## CdCl2 in R-3m, sheet, 4 layers
r2SCAN+D3(BJ) results
ionization potential: 8.31 eV

## C14 ScMn₂ in P6₃/mmc, No. 194, (101̄0) surface plane, 12.6 Å thick film
GGA-PBEsol results
remark: doubtful
mean distance to the nearest neighbour: 2.436 Å
distance between the film's outermost nuclei: 11.38 Å
shortest distance between two atoms: 2.144 Å

## Cd₅S₃Se₂ in Cm, No. 8, (010) surface plane, 8.5 Å thick film
vdW-DF-cx results
calculated smallest direct gap: 1.670 eV

## Hg2Sb2Se5S, sheet
GGA-PBEsol results
mean electron mass: 0.16 electron masses

## Al₂O₃ in R3̄, No. 148, (112̄0) surface plane, 9.6 Å thick film
GGA-PBE results
remark: doubtful: it includes the strain energy of another functional's geometry
surface energy: 1.65 J/m²
observed: Al2O3 (phase not stated): mean surface energy = 0.905 J/m² (polycrystal)

## InLiO in P4/mmm, (110) surface, 10.7 Å film
GGA-PBEsol results
density of states within about 0.2 eV of the Fermi level: 0.184 states/eV per atom

## KY2AgO4 in C2/m, (010) surface, 5.1 Å film
GGA-PBEsol results
ionization potential: 3.25 eV

## InAl₂As₃ in P3m1, No. 156, (112̄0) surface plane, 6.2 Å thick film
GGA-PBEsol results
calculated band gap: 0.33 eV

## InAlN₂ in Pna2₁, No. 33, (100) surface plane, 8.6 Å thick film
GGA-PBEsol results
ionization potential: 5.38 eV

## HfWO₅ in Cc, No. 9
CHGNet 0.3.0+D3(BJ) (machine-learned potential) results
volume: 12.5 Å³ per atom

## MnPS₃ in C2/m, No. 12, two-dimensional structure, 1 ML
LDA results
remark: not the ground state
net moment: 0.95 μB per atom

## ZrTiW₁₂ in Cmmm, No. 65
r²SCAN results
mean distance from Zr to its 8 nearest neighbours: 2.817 Å

## MnCo in Pm3̄m, No. 221, (110) surface plane, 9.9 Å thick film
LDA results
net moment: 1.87 μB per atom

## Hf₃TiN₄ in Pm3̄m, No. 221, neutral Ti vacancy defect, 32-atom supercell, elemental reference states
SevenNet-l3i5 (machine-learned potential) results
defect formation energy: 1.87 eV

## MoC in F4̄3m, No. 216, (110) surface plane, 11.5 Å thick film
GGA-PBEsol results
surface energy: 2.03 J/m²

## orthorhombic PbCl₂, (010) surface plane, 4.5 Å thick film
r²SCAN results
calculated smallest direct gap: 3.757 eV
observed: bulk PbCl2 (orthorhombic, Pnma): band gap = 4.86 eV (5 K, from n=1 and n=2 excitons, assumed hydrogenic, exciton series)

## VO₂(R), (100) surface plane, 9.2 Å thick film
LDA results
remark: doubtful: it includes the strain energy of another functional's geometry
surface energy: 0.98 J/m²

## GaAlP₂ in R3m, No. 160
PET-OMat-S (machine-learned potential) results
energy of formation: -0.52 eV per atom

## NaScNCl in R3m, No. 160
revPBE results
calculated band gap: 3.51 eV

## alpha-MgCl₂, two-dimensional structure, 1 ML
LDA results
ionization potential: 8.85 eV

## Ga4AlSb5 in R3m, (11-20) surface, 6.5 Å film
GGA-PBEsol results
surface energy: 0.59 J/m²

## Mg₂Cd₂SSeTe₂ in Pmm2, No. 25
LDA results
mean electron mass: 0.12 electron masses

## Y₂ScAlN₄ in R3̄m, No. 166, O substitutional on N (next to 3 Al and 3 Y), on 1 of 16 sublattice sites
GGA-PBE results
lattice constant a: 3.275 Å
lattice constant c: 31.85 Å
mean distance from the doped site to its 6 nearest neighbours: 2.356 Å
change in volume per atom: -0.216 %

## AlSb in I-4m2
GGA-PBE results
highest zone-centre vibration of the computed cell: 328.1 cm⁻¹